Within DFT (r2SCAN), monoclinic Sc4Ir2In5 (space group P2/m) is found to have an unscreened plasma energy of the conduction electrons of 3.97 eV, a minimum principal-axis bare plasma energy ħω_p,min of 2.83 eV, a lowest plasmon energy of 12.55 eV, a −Re(ε)/Im(ε) at a wavelength of 633 nm of 0.23, a solar absorptance of an opaque sample of 38 % and a light transmittance τv of a 10 nm layer of 27 %. tetragonal NiCu5Zn2 (space group P4/mmm) was studied in DFT (r2SCAN), where its unscreened plasma energy of the conduction electrons equals 7.51 eV, its minimum principal-axis bare plasma energy ħω_p,min equals 7.15 eV, its lowest plasmon energy equals 10.63 eV, its −Re(ε)/Im(ε) at a wavelength of 633 nm equals 1.3, its solar absorptance of an opaque sample equals 23 % and its light transmittance τv of a 10 nm layer equals 34 %.